PBE0-D3(BJ) run on gaseous GaEtCl2 finished: Ga-C distance (centre to ligand) = 1.943 Å, Ga-Cl distance (centre to ligand) = 2.134 Å, intrinsic atomic orbital charge on the central Ga = 0.85 e, Bader charge on the central Ga = 1.46 e
ωB97X-D3(BJ) run on gaseous GaMe2(OSiH3)⁻, doublet, anion of: dimethyl(siloxo)gallium finished: Ga-C distance (center to ligand) = 2.022 Å, Ga-O distance = 1.920 Å, C-Ga-C angle = 114 degrees, smallest C-Ga-O angle = 104 degrees, largest C-Ga-O angle = 105 degrees